formula; case; method; remark; Ru-C distance in the transition state (breaking bond) [Å]; magnitude of the transition state's imaginary frequency (rigid slab) [cm-1]; net Bader charge on the adsorbate in the transition state [e]; zero-point correction to the forward barrier [eV]
reaction Ru(chd)(CO)3* → Ru(CO)3* + chd* on Al-terminated RuAl(100) precovered with 4.3 C2H5 per nm²; 1.61 nm² cell, chd: 1,3-cyclohexadiene; rev-vdW-DF2; -; 2.84; 118; -1.65; -0.08
reaction Ru(EtCp)(dmpd)* → Ru(EtCp)* + dmpd* on Ru(0001) precovered with 7.5 CO per nm²; 1.59 nm² cell, dmpd: 2,4-dimethylpentadienyl; rev-vdW-DF2; "the barrier may be too high, as the path starts above the reactants' lowest state; DFT didn't follow the whole path"; 2.42; 327; 0.30; -0.12